DFT results

Crystal  Space group  Method  Computed E_g^dir [eV]
monoclinic Au2GeMgS2Se2  C2  HSE12  2.329